First-principles data

[DD-r²SCANH with spin-orbit coupling] Lu2MgTaO5N [P21]: excess of the least direct gap over the band gap by DD-r2SCANH = 0.12 eV
[r²SCAN+rVV10] Mn3S4 [Cmmm]: energy of formation = -0.96 eV/atom
[DFT (r2SCAN)] Fe2N [P-1]: density = 6.81 g/cm³, energy above competing phases = 88 meV/atom, cohesive energy = 4.73 eV/atom, states at Fermi level = 0.47 per eV per atom; vs observed: Fe2N (phase not stated): density 7.08 g/cm³ (X-ray density)
[r²SCAN+rVV10] AlMoO7P [P21/c]: net moment = 0.00 μB/atom
[DFT (r2SCAN)] L21 FeGaNi2(110) surface: work function = 4.82 eV
[DFT (r2SCAN)] IrO5Sc2 [P1]: largest atomic moment = 0.42 μB, magnetisation = 0.02 T, size of the spin polarisation at Fermi level = 2 %, lead of parallel spins over the best other order = -7 meV per magnetic atom
[r²SCAN+rVV10] AuTaTe5W [P2/c]: net moment = 0.00 μB/atom
[DFT (r2SCAN)] hexagonal Fe2P: energy of formation = -0.31 eV/atom; vs observed: formation enthalpy -39 kcal/mol (298 K)
[DFT (r2SCAN)] TiW2Al [Fm-3m], (331) surface (remark: perhaps lowered by a distortion): surface energy = 1.81 J/m2
[DFT (r2SCAN)] Sc3MgSi [P21/c]: density = 2.85 g/cm³, energy above competing phases = 60 meV/atom, cohesive energy = 4.08 eV/atom, states at Fermi level = 0.75 per eV per atom
[r²SCAN+U] AsBa3F5Mn [P63mc]: volume = 21.6 Å³/atom
[r²SCAN+rVV10] P4Sb2Zn3 [P21/c]: energy of formation = -0.20 eV/atom